{"compound": "ordered In₀.₅Al₀.₅P₀.₅Sb₀.₅", "space_group": "P2₁/m", "method": "PET-OMAD-S (machine-learned potential)", "G_VRH [GPa]": 21.39, "VRH Young's modulus [GPa]": 56.16, "Poisson's ratio (Voigt–Reuss–Hill average)": 0.313, "polycrystalline longitudinal sound velocity [km s⁻¹]": 3.796, "polycrystalline transverse sound velocity [km s⁻¹]": 1.981, "θ_D from the mean sound velocity [K]": 234.0}
{"compound": "Ca2Rh3CuSb4", "space_group": "P-4m2", "system": "neutral H interstitial, 30-atom cell, from the pure elements", "method": "rev-vdW-DF2", "remark": "doubtful: it includes the strain energy of another functional's geometry", "E_f [eV]": 0.05}
{"compound": "In₇P₄As₃", "space_group": "Cm", "system": "Hg incorporated on the In sublattice (HgIn) (site 3 of 7), 4.76% Hg", "method": "r²SCAN", "a-axis lattice constant [Å]": 18.49, "unit-cell edge length b [Å]": 4.228, "c [Å]": 10.37, "average of the 4 shortest interatomic distances from the doping site [Å]": 2.595, "relative change in volume per atom [%]": -0.201}
{"compound": "Pd₈InSn₂", "space_group": "Immm", "system": "neutral antisite Pd on the Sn sublattice (PdSn), 33-atom cell", "method": "GAM", "density of states within about 0.4 eV of the Fermi energy [states/eV per atom]": 0.425}
{"compound": "ordered Cd₀.₂₅Zn₀.₇₅S₀.₂₅Te₀.₇₅", "space_group": "Pm", "system": "neutral Te vacancy (VTe) (site 2 of 3), 32-atom cell, from the pure elements", "method": "r2SCAN+D3(BJ)", "E_f [eV]": 3.51}
{"compound": "Ir₃Zn₇", "space_group": "C2/m", "method": "MACE-MPA-0 (machine-learned potential)", "G_VRH [GPa]": 52.76, "VRH Young's modulus [GPa]": 140.9, "Poisson's ratio (Voigt–Reuss–Hill average)": 0.336, "polycrystalline longitudinal sound velocity [km s⁻¹]": 4.185, "polycrystalline transverse sound velocity [km s⁻¹]": 2.082, "θ_D from the mean sound velocity [K]": 287.8}
{"compound": "Ba₂SrS₃", "space_group": "P3̄m1", "method": "HSEsol", "calculated band gap [eV]": 3.05}
{"compound": "MgLaAgIn", "space_group": "F4̄3m", "system": "(110) surface plane, 10.3 Å film", "method": "HSE06", "calculated band gap [eV]": 0.00}
{"compound": "RuNi₄", "space_group": "Immm", "system": "(010) surface plane, 7.1 Å film", "method": "PBEsol", "surface formation energy [J/m2]": 2.76}
{"compound": "CdHg₂S₂Se", "space_group": "C2", "system": "neutral Se vacancy (VSe), 24-atom cell, from the pure elements", "method": "HSE06+D3(BJ)", "remark": "doubtful: it includes the strain energy of another functional's geometry", "E_f [eV]": 1.56}
{"compound": "Rb₂KOCl", "space_group": "Cmcm", "system": "neutral Rb vacancy (VRb), 30-atom cell", "method": "r²SCAN", "total spin moment m_s of the cell [Bohr magnetons]": 1, "highest spin magnetic moment among all atomic sites [Bohr magnetons]": 0.312}
{"compound": "Sr3LaFe4O12", "space_group": "Im-3m", "system": "neutral N interstitial, 40-atom cell, from the pure elements", "method": "HSE06", "remark": "doubtful: it includes the strain energy of another functional's geometry", "E_f [eV]": 4.14}